First-principles data

When a neutral Bi atom on As's site in clean (001) surface of GaAs in the β2(2×4) structure (2.55 nm² cell) is calculated with r2SCAN+rVV10, the bond-averaged d(Bi–host) for Bi in the surface atomic layer is 2.75 angstrom, the mean length of the Bi atom's bonds to the host (in the third atomic layer (a fourfold site)) is 2.72 Å, the mean length of the Bi atom's bonds to the host (in the third atomic layer (a threefold site next to one anion)) is 2.75 Å, the mean Bi–host nearest-neighbor distance in the fifth atomic layer is 2.67 angstrom and the mean length of the Bi atom's bonds to the host (in the seventh atomic layer) is 2.65 Å.
We ran r2SCAN+rVV10 on a neutral Bi atom on Ge's site in bare Ge(001)-2×1 surface (1.28 nm² cell) (remark: includes a rearrangement of the surface) and found that its bond-averaged d(Bi–host) for Bi in the surface atomic layer is 2.80 angstrom.